We ran r2SCAN+SOC + Boltzmann transport with a constant relaxation time on PtAg3 in Pm-3m (r2SCAN structure) (remark: the same calculation in r2SCAN missed its lab check on Hall coefficients for a constant mean free path) and found that its low-field Hall coefficient R_0 at T = 295 K is -1.62 ×10⁻¹⁰ m³/C.

We ran DFT (r2SCAN) on O migration by the interstitial mechanism in Ni2Si in Pnma (at the highest saddle for diffusion in three dimensions, O next to 1 Si and 2 Ni) and found that its nearest O–Si separation is 1.64 Å, its nearest O–Ni separation is 1.87 Å, its distance from O to the nearest ideal Si lattice site is 1.31 Å and its oxygen hopping distance is 1.90 Å.

We ran DFT (r2SCAN) on an In atom (neighbours O at 2.11, 2.15, 2.16 and 2.22 Å; nearest metal In at 3.02 Å; 3.68 Å from the defect) with the most spin in its sphere at an O vacancy holding one H (charge 0; as H on metal; the missing O was bonded to 3 In and 1 Zn; nearest metals In at 2.0 Å, In at 2.1 Å, Zn at 2.4 Å, Zn at 3.2 Å and Zn at 3.2 Å) in a-In–Ga–Zn–O with cation ratio In:Ga:Zn = 2:1:3 (remark: not checked against measurements; a learned potential made the glass; it may ionize in a larger cell; this method's Ga and In couplings were 30 to 70% too small in two measured radicals; the isotropic part lacks core polarization; this form is never the stable one in HSE06) and found that its isotropic ¹¹⁵In HFCC is 2885 MHz, its smallest-magnitude eigenvalue of the In-115 hyperfine matrix is 2834 MHz, its middle eigenvalue of the In-115 hyperfine matrix (ordered by magnitude) is 2836 MHz and its principal ¹¹⁵In hyperfine coupling constant of greatest magnitude is 2984 MHz.

We ran r2SCAN+rVV10 on initially bare NiAl(110), after adsorbing 13.0 I per nm² (0.92 nm² cell) (remark: a rebuilt layer, which a real surface needn't reach) and found that its mean Bader charge before the modification, lifted surface Ni bonded to 4 I of the added atoms is -1.80 e and its final mean Bader charge on lifted surface Ni with 4 bonds to added I is 0.53 e.

When the reaction WF3Cl(g) → WF2Cl(g) + F(g) is calculated with B2GP-PLYP-D3(BJ)//ωB97X-D3(BJ) (remark: not checked against measurements; a ground state's spin is unsure), the bond dissociation energy (BDE) at 0 K is 5.18 eV.

We ran transition-state theory on optB88-vdW//r2SCAN+rVV10 on the reaction Hf(NEtMe)4 → Hf(NEtMe)3* + NEtMe* (Hf(NEtMe)4 = tetrakis(ethylmethylamido)hafnium) at a full inhibitor layer of butanal (bound by butanal → C4H7O* + ½ H2; 4.0 per nm²), less one molecule per cell, on clean W(110) (supercell area 1.48 nm², p_gas = 10 Pa) (remark: not checked against measurements; from a constrained structure, not a true saddle; the final products' energy is unknown; with estimated vibrations) and found that its log₁₀ of the net reaction rate per surface site (s⁻¹) at 150 °C, side reactions ignored is -36.6, its log₁₀ of the net reaction rate per surface site (s⁻¹) at 250 °C, side reactions ignored is -31.0 and its log₁₀ of the net reaction rate per surface site (s⁻¹) at 350 °C, side reactions ignored is -27.1.

When a Zn atom (neighbours O at 1.89, 1.95, 2.01 and 2.04 Å; nearest metal In at 2.99 Å; 3.77 Å from the defect) at interstitial H (charge +1; as a hydroxyl; nearest metals Ga at 2.3 Å, In at 2.6 Å, Ga at 2.6 Å, Zn at 2.7 Å and Ga at 2.9 Å) in amorphous InGaZnO4 is calculated with DFT (r2SCAN) (remark: such values missed their lab check; a learned potential made the glass), the C_Q(⁶⁷Zn) is -21.4 MHz and the electric field gradient asymmetry parameter is 0.41.

We ran r2SCAN+rVV10//rev-vdW-DF2 on the elementary step CH3CH2CH2CH* + * → CH3CH2CH2C* + H* on tetragonal WSi2(112) with Si termination (remark: the same calculation in rev-vdW-DF2 missed its lab check) and found that its activation energy from the adsorbed reactant is 0.81 eV.

We ran hybrid DFT (HSE06) on a pair made of a N vacancy and C incorporated on the Si sublattice in beta-Si3N4 (lowest-energy structure taken separately for each charge) (remark: not checked against measurements) and found that its lowest diagonal component of the elastic dipole tensor in its principal axes, for charge state +3 and a Fermi level at the valence band edge (positive if it swells the crystal) is -20.9 eV, its middle eigenvalue of the elastic dipole tensor, charge state +3, E_F at the valence band maximum (positive for lattice expansion) is -0.4 eV and its largest eigenvalue of the defect force-dipole tensor at charge +3, with the Fermi level at the valence band edge (positive when the defect expands the lattice) is 10.9 eV.

When B on Si's site at the C core of the basal 90° Shockley partial in hexagonal SiC in P6_3mc (4H polytype, Burgers vector 1/3⟨1-100⟩, line along ⟨11-20⟩, glide plane (0001), core structure: glide set, with the double-period reconstruction, one defect per 12.3 Å of line) is calculated with HSE06 on r2SCAN geometries (remark: not checked against measurements), the lowest-formation-energy charge state in the dislocation core, E_F at midgap is -1 e, the ground-state charge of the defect in bulk material away from the dislocation, E_F at the middle of the band gap is -1 e, the (+1/0) transition level above the bulk valence band maximum for the defect at the dislocation core is 0.97 eV, the (0/-1) transition level above the bulk valence band maximum for the defect at the dislocation core is 1.26 eV and the ε(0/-1) − E_VBM in the bulk is 0.15 eV.

We ran HSE06 on r2SCAN+rVV10 geometries on Gd-substituted wurtzite AlN (8.33% cation-site substitution) ((0001) layer under equibiaxial strain of -1%, one Al44Gd4N48 special quasi-random cell, domain-wall-free polarity inversion through the h-BN-like layered structure) (remark: not checked against measurements) and found that its activation barrier for ferroelectric switching is 494.9 meV per formula unit.

When the reaction Si-H* + Hf(MeCp)2Me(OMe) → Si-OMe* + HfH(MeCp)2Me (Hf(MeCp)2Me(OMe) = methoxo(methyl)bis(methylcyclopentadienyl)hafnium) on 2×1-reconstructed Si(100) with both atoms of each dimer terminated by one H apiece (1.18 nm² surface unit cell) is calculated with r2SCAN+rVV10 (remark: not checked against measurements), the reaction energy including product desorption, relative to the separated reactants is 0.68 eV.

We ran RPBE//rev-vdW-DF2 on the reaction Al(acac)* → Al* + acac* on Ru(0001) (acac: acetylacetonate) (remark: this method puts whole depositions too far uphill) and found that its energy change of the surface reaction, each species adsorbed on its own is 0.89 eV.

We ran CCSD(T)//ωB97X-D3(BJ) on the gas-phase formation of BCl2NHN(CH3)2 and HCl from BCl3 and (CH3)2NNH2 by protonolysis (remark: the same calculation in ωB97M-V missed its lab check on activation energies) and found that its 298 K activation enthalpy for the singlet channel measured from the separated-reactant asymptote is 13.3 kJ/mol.

We ran transition-state theory on optB88-vdW//r2SCAN+rVV10 on tetrakis(dimethylamido)molybdenum adsorbed on a full inhibitor layer of acetic acid (bound by AcOH + OH* → C2H3O2* + H2O; 3.4 per nm²), less one molecule per cell, on amorphous SiO2 surface bearing 4.1 OH groups per nm² (supercell area 1.45 nm², p_gas = 10 Pa) (remark: not checked against measurements; one patch of a glass that a learned potential made; the slab has a lower form; with estimated vibrations) and found that its log10 of the equilibrium site occupancy (fraction of sites) by the intact molecule at 250 °C, neglecting reactions is -9.4.

When the reaction SiHOC(CH3)(CHC(CH3)(O))* → acac* + SiH* on Rh(211) (acac: acetylacetonate) is calculated with harmonic transition-state theory on r2SCAN+rVV10//rev-vdW-DF2 (remark: the same calculation in rev-vdW-DF2 missed its lab check on barriers; the slab's lower magnetic state isn't used), the common logarithm of the rate constant of the back reaction in s⁻¹ per site, at 300 °C and unit coverages is 5.2.

We ran transition-state theory on r2SCAN+rVV10 on the reaction [CH3O3S]* + MoO2Cl2 → Cl* + [CH3O3S]MoO2Cl* at a full inhibitor layer of methanesulfonic acid (bound by MeSO3H → CH3SO3* + ½ H2; 5.9 per nm²) on bare Mo(110) (1.54 nm² cell, gas at 10 Pa) (remark: not checked against measurements; a product has no bond to the surface, and might desorb; the product can fall back, so it assumes a further step that takes 1 s; the top may be a constrained point on the way into the layer; with estimated vibrations) and found that its log₁₀ of the net reaction rate per surface site (s⁻¹) at 250 °C, side reactions ignored is -12.4, its log₁₀ of the net reaction rate per surface site (s⁻¹) at 400 °C, side reactions ignored is -12.8 and its log₁₀ of the net reaction rate per surface site (s⁻¹) at 550 °C, side reactions ignored is -13.0.

We ran transition-state theory on optB88-vdW//r2SCAN+rVV10 (no better than guessing on published processes) on the initial uptake of HfI4 after the inhibitor butanal (100 Pa; a layer with a one-molecule gap in each cell wherever it stays) on clean Ru(0001) vs. amorphous SiO2 with 4.1 OH/nm² (gas-phase precursor at a pressure of 10 Pa) (remark: r2SCAN+rVV10 missed its lab check on sticking probabilities; first steps on ideal surfaces, not a film's selectivity; one patch of a glass that a learned potential made; the reference surface relaxed to a lower form; the slab has a lower form; this approach missed its lab check on selectivity; uptake on Ru(0001) may be too high) and found that its log10 of the ratio of the uptake rate on Ru(0001) to that on SiO2 at 150 °C is 0.0, its log10 of the ratio of the uptake rate on Ru(0001) to that on SiO2 at 250 °C is 0.0 and its log10 of the ratio of the uptake rate on Ru(0001) to that on SiO2 at 350 °C is 0.0.

We ran LAK ΔSCF on r2SCAN geometries on the O atom (of those within 4 Å) whose 1s level changes most at an O vacancy (charge +2) in a-In–Ga–Zn–O with cation ratio In:Ga:Zn = 3:2:1 (remark: not checked against measurements; a learned potential made the glass; without the cell's charged background, about 0.2 eV higher per unit of positive charge; some sites include a lasting rearrangement of the glass) and found that its mean shift in O 1s core-electron binding energy (ΔCEBE) across 8 sites, measured from the oxygen average in the defect-free film is 0.05 eV, its O 1s core-level shift (CLS) from the mean O 1s BE of the defect-free film, minimum across 8 sites is -0.65 eV and its highest of 8 site-resolved oxygen 1s binding-energy shifts, with the oxygen mean in the defect-free film taken as zero is 0.81 eV.

When the reaction MoO2Cl2 → MoO2Cl* + Cl* at a full inhibitor layer of 1-hexyne (bound by BuCCH → C6H9* + ½ H2; 5.6 per nm²) on clean TiN(100) (1.78 nm² surface unit cell) is calculated with r2SCAN+rVV10 (remark: not checked against measurements; from a constrained structure, not a true saddle; the top may be a constrained point on the way into the layer), the saddle-point energy relative to the isolated reactants is -0.05 eV and the shift of the transition-state energy by the inhibitor, inhibited less uninhibited surface, each at its best site is 3.91 eV.

When a pair made of the H interstitial and C incorporated on the O sublattice in m-HfO2 (on O bonded to 3 Hf at 2.08 Å on average, magnetization 0 μB per cell at charge +3 and 1 μB per cell at charge +2, not the lowest-energy form at charge +2) is calculated with HISS (remark: it has rearranged away from the named sites; one charge is never the lowest (negative U); the host also self-traps holes; such values missed their lab check), the emission linewidth at 0 K for hole capture by the +2 charge state is 0.53 eV.

We ran ωB97X-D3(BJ) on gaseous MgH⁺ (singlet, cation of: magnesium monohydride) and found that its charge on the Mg atom from Hirshfeld population analysis (HPA) is 1.10 e and its charge on the H atom from Hirshfeld population analysis (HPA) is -0.10 e.

We ran r2SCAN+rVV10 on the reaction Ti-O + H2O → Ti-OH + H-O of one molecule with one Ti-O bond in TiSi2O6 in the amorphous state (at the saddle point for breaking one 1.75 Å bond between the attacked Ti (bonded to 4 O) and the leaving O (bonded to 2 Ti, bond angle 99°), selected for its low transition state) (remark: a learned potential made the glass; other bonds change too; the attacked bond doesn't fully break) and found that its Bader effective charge of the Ti being attacked is 2.25 e, its Bader charge on the leaving O atom is -1.17 e, its atoms-in-molecules (AIM) net charge of the molecule's oxygen is -1.30 e and its atoms-in-molecules (AIM) net charge of the transferred hydrogen is 0.65 e.

We ran r2SCAN on HSE06 geometries on Mg incorporated on the Ti sublattice in rutile (TiO2) (charge -1, spin 1/2, about Cs symmetry, nucleus: O with 1 Mg at 2.08 Å and 2 Ti at 2.08 to 2.10 Å, with the most spin) (remark: this charge is never the stable one; in a test radical the isotropic part was over 25% off the all-electron value) and found that its isotropic hyperfine parameter a for ¹⁷O is -96.2 MHz and its ¹⁷O dipolar hyperfine coupling T (A∥ = a_iso + 2T) is -120 MHz.

When dissociative electron ionisation of an isolated SiF3Br molecule giving neutral SiF2Br, F⁺ and 2 outgoing electrons is calculated with PBE0-D3(BJ)//ωB97X-D3(BJ) (remark: not checked against measurements), the thermochemical reaction threshold ΔE(0 K) is 23.97 eV.

We ran r2SCAN-D4//ωB97X-D3(BJ) on the gas-phase dissociative electron attachment e⁻ + Ta(iPr)Cl4 → Ta(iPr)Cl3 + Cl⁻ (remark: not checked against measurements) and found that its thermochemical reaction threshold ΔE(0 K) is 0.39 eV.

When a Cl atom (bonded to Si of the surface) of reacted SiMe2Cl2 (split into C2H6ClSi (on Ni and Si) and Cl (on Si)) on NiSi(010) (clean surface, Pnma indexing, b = shortest axis) (coverage 0.89 × 10¹⁴ cm⁻²) is calculated with PBEsol ΔSCF on r2SCAN+rVV10 geometries (remark: its lab check passed, but had no case like this; the thin slab distorts; the surface is metastable, as it has a lower form; other products may be lower), the binding energy E_b of the chlorine 2p3/2 level with respect to the Fermi energy after calibration to one experimental line is 198.80 eV.

We ran binary-encounter-Bethe (BEB) theory on Hartree-Fock orbitals with an ωB97M-V threshold on gaseous SeH(vinyl) (name: hydrido(vinyl)selenium) (remark: not checked against measurements) and found that its σ_ion (total, electron impact, 10 eV) is 0.339 Å², its σ_ion (total, electron impact, 12 eV) is 0.830 Å², its σ_ion (total, electron impact, 15 eV) is 2.08 Å², its σ_ion (total, electron impact, 20 eV) is 4.17 Å², its σ_ion (total, electron impact, 30 eV) is 6.99 Å² and its σ_ion (total, electron impact, 50 eV) is 9.08 Å².

We ran r2SCAN + Landauer transport on the Ta-terminated rock-salt TaN(111) / CsCl-type RuAl(110) junction (stacking from bottom to top, 12:8 coincidence cell, strain ≤ 2.2%, close-packed rows rotated by 8° from one crystal to the next) (remark: this method missed its lab check on sharp joins of pure metals; an idealized interface; may not be converged; it has moments that may be an artifact) and found that its specific resistance (resistance × area) is 2.70 fΩ m², its mean probability of reflection for electrons arriving from the underlying TaN is 82.3 %, its R̄ (incident from the upper RuAl) is 78.1 % and its area-normalized Landauer conductance is 0.2968 ×10¹⁵ S/m².

We ran HSE06 (relaxed in HSE06) on H interstitial in an amorphous In-Zn mixed oxide (In:Zn = 2:1 by moles of metal) (remark: a learned potential made the glass; not checked against measurements; in r2SCAN it would probably ionise first at some sites; a larger cell would probably lower r2SCAN's barrier at some sites) and found that its SD over sites of the lowest one-hop barrier, H moving among the metal atoms, q = -1 is 0.43 eV.

We ran rev-vdW-DF2 on r2SCAN+rVV10 geometries on the reaction Si-CH3 + HF → Si-F + CH4 of one molecule with one Si-CH3 bond in porous low-k organosilicate glass (SiCOH) with two methyl groups per three Si atoms (simulated as Si27C18O45H54) (minimum encountered when sampling such bonds) (remark: the same calculation in r2SCAN+rVV10 missed its lab check on reaction energies; the glass is a bond-switching model) and found that its reaction energy (relative to the gas-phase molecule and pristine glass, by-product in the gas phase, negative if exothermic) is -1.57 eV.

We ran B2GP-PLYP-D3(BJ)//ωB97X-D3(BJ) on the gas-phase dissociative electron attachment e⁻ + Mo(NtBu)2F2 → Mo(NtBu)F2⁻ + NtBu (remark: not checked against measurements) and found that its thermochemical reaction threshold ΔE(0 K) is 3.89 eV.